r2SCAN meta-GGA gives an O atom (bonded to 1 In, 1 Ga and 1 Zn; 3.89 Å from the defect) at interstitial H (charge -1; as a hydroxyl; nearest metals Zn at 2.4 Å, Zn at 2.5 Å, Zn at 2.6 Å, In at 3.3 Å and Ga at 3.4 Å) in amorphous InGaZnO4 of low density (5.53 g/cm³) (remark: such values missed their lab check; a learned potential made the glass; it may ionize in a larger cell; metals trap two of the electrons, and in HSE06 such forms are almost never as stable as charge +1; includes a lasting rearrangement of the glass; the sign means little, as η is near 1) a NQCC C_Q for ¹⁷O of -5.20 MHz and an electric field gradient asymmetry parameter of 0.91.